First-principles data

Pb4O3I2 (space group C222) / r2SCAN+rVV10 / volume 25 Å³ per atom